Simulation summary

r2SCAN gives Ru3 Ta1 Zn2 (P4/mmm, #123) a volume per atom of 14.2 Å³/atom.

In experiments on Pd2Si (P-62m), the resistivity is 30 μΩ cm. PBEsol predicts that Fe2P-type Pd2Si has an intrinsic resistivity at 300 K of 20.2 μΩ·cm.